DFT results

Formula  Space group  Theory  Elastic modulus c11 [GPa]  Elastic modulus c12 [GPa]  Elastic modulus c13 [GPa]  Elastic modulus c22 [GPa]  Elastic modulus c23 [GPa]  Elastic modulus c33 [GPa]
Na₂TeO₃  #14  r2SCAN  71.2  28.2  27.0  83.3  17.0  67.4